First-principles data

DFT-HSE06 predicts that Ti-site Nb (Nb_Ti) in Co3 Cu1 Ta1 Ti1 in R3m, #160 (1 out of 4) has a density of states within about 0.4 eV of the Fermi level of 0.608 states/eV per atom.
DFT-r2SCAN gives Au1 Nb5 in Cmmm, #65 a density of states within about 0.4 eV of the Fermi level of 0.897 states/eV per atom.
DFT-r2SCAN predicts that Au2 Pd1 Sn3 in R3̄c, #167 has a density of states within about 0.4 eV of the Fermi level of 0.349 states/eV per atom.
DFT-PBEsol predicts that Ir-site Pt (Pt_Ir) in Cr1 Ir1 Ti2 in P4/mmm, #123 (1 out of 8) has a density of states within about 0.4 eV of the Fermi level of 0.828 states/eV per atom, a spin polarisation near the Fermi level of -3.87 %, a net spin moment of the cell of 0.664 μB and a largest spin moment on one atom of 0.111 μB.
DFT-HSE06 gives neutral interstitial P (Pᵢ) in As2 P1 Te3 Y6 in P1̄, #2 (36-atom simulation cell) a density of states within about 0.4 eV of the Fermi level of 0.270 states/eV per atom.
DFT-PBEsol gives Ti-site Mg (Mg_Ti) (site 1 of 3) in Co3 Ti5 in P4/mmm, #123 (1 out of 20) a density of states within about 0.4 eV of the Fermi level of 0.951 states/eV per atom, a spin polarisation near the Fermi level of 1.16 % and a largest spin moment on one atom of 0.360 μB.
vdW-DF3-opt1 predicts that a neutral B interstitial (Bᵢ) in Ba2 Cu1 N2 in I4/mmm, #139 (25-atom simulation cell) has a density of states within about 0.4 eV of the Fermi level of 0.402 states/eV per atom.
OFR2 predicts that Au1 Sb2 U1 in P4/nmm, #129 has a density of states within about 0.4 eV of the Fermi level of 1.099 states/eV per atom and a largest spin moment on one atom of 2.333 μB.
OFR2 gives Pd3 Se2 Tl2 in R3̄m, #166 a density of states within about 0.4 eV of the Fermi level of 0.543 states/eV per atom.
DFT-HSE06 predicts that MoCrAsP3 in Cm has a density of states within about 0.4 eV of the Fermi level of 0.153 states/eV per atom and an energy of mixing from MoCrAs4 and MoCrP4 in the Cm structure of 39.84 meV/atom.
DFT-HSE06 gives Cu-site Ag (Ag_Cu) (11-fold site) in Cu4 Mg1 Sc2 Y1 in R3̄m, #166 (1 out of 16) a density of states within about 0.4 eV of the Fermi level of 0.525 states/eV per atom.
r2SCAN+SOC gives neutral Sn on the Pt site (Sn_Pt) (site 2 of 2) in La5 Pt2 Sn1 in Fmmm, #69 (32-atom simulation cell) a density of states within about 0.4 eV of the Fermi level of 0.969 states/eV per atom.
DFT-r2SCAN gives Si substituting for Co in C15 TiCo2 in Fd-3m (1 in 16) a density of states within about 0.4 eV of the Fermi level of 1.257 states/eV per atom.
MS-PBEl gives Co6 Ge4 Si1 Sn1 in P6/mmm, #191 (remark: doubtful) a density of states within about 0.4 eV of the Fermi level of 0.392 states/eV per atom.
r2SCAN+SOC gives Ba1 Rh2 Si2 in P2₁/c, #14 a density of states within about 0.4 eV of the Fermi level of 0.310 states/eV per atom.
rVV10 gives neutral Se on the Te site (Se_Te) in Pt1 Se3 Te1 Ti1 in P3m1, #156 (24-atom simulation cell) a density of states within about 0.4 eV of the Fermi level of 0.505 states/eV per atom.
DFT-PBEsol gives Au2 W1 in Cmcm, #63 a density of states within about 0.4 eV of the Fermi level of 0.740 states/eV per atom.
EV93 predicts that B1 In1 Ni1 Rh2 in P2/m, #10 has a density of states within about 0.4 eV of the Fermi level of 0.392 states/eV per atom.
BEEF-vdW gives a neutral Au monovacancy (V_Au) in Au2 Ta3 in I4/mmm, #139 (25-atom simulation cell) a density of states within about 0.4 eV of the Fermi level of 0.627 states/eV per atom.
DFT-r2SCAN gives Te-site As (As_Te) in Cd1 Cu2 Ge1 Se2 Te2 in Fmm2, #42 (1 out of 8) a density of states within about 0.4 eV of the Fermi level of 0.275 states/eV per atom.
DFT-r2SCAN predicts that a neutral Ir-on-Co antisite (site 2 of 2) in IrCo6Ni in P-6m2 (24-atom cell) has a density of states within about 0.4 eV of the Fermi level of 0.779 states/eV per atom, a spin polarisation near the Fermi level of -48.76 %, a net spin moment of the cell of 35.18 μB and a largest spin moment on one atom of 1.966 μB.
SCAN+rVV10 predicts that Nb substituting for W (site 2 of 2) in WIrRh2 in Amm2 (1 in 8) has a density of states within about 0.4 eV of the Fermi level of 0.596 states/eV per atom.
DFT-r2SCAN gives a neutral C interstitial in Zr3Co2Cu3 in P31m (24-atom cell) a density of states within about 0.4 eV of the Fermi level of 0.694 states/eV per atom.
TM gives C3 O1 Sc8 in R3̄m, #166 a density of states within about 0.4 eV of the Fermi level of 0.639 states/eV per atom.